{"formula": "diamond cubic Si", "case": "Au-F pair (Au_Si–F_i), charge -1, spin 1/2, about Cs symmetry, nucleus: Si with 3 Si at 2.32 to 2.36 Å and 1 Au at 2.43 Å, with the most spin", "xc": "hybrid DFT (HSE06)", "remark": "sensitive to the k-mesh; the isotropic part lacks core polarization", "smallest-magnitude principal value of the ²⁹Si hyperfine tensor [MHz]": -167, "intermediate-magnitude principal value of the ²⁹Si hyperfine tensor [MHz]": -169, "largest-magnitude principal component of A(²⁹Si) [MHz]": -267}